Calculated properties

r2SCAN predicts that LaRh3Si2 in Imma has an enthalpy of formation of -1.12 eV per atom. r2SCAN+U gives MgV4O8 in Imm2 an enthalpy of formation of -2.52 eV per atom. r2SCAN gives TiCo7 in Fm-3m an enthalpy of formation of -0.05 eV per atom. r2SCAN+rVV10 gives TiVP in Pnma an enthalpy of formation of -0.93 eV per atom.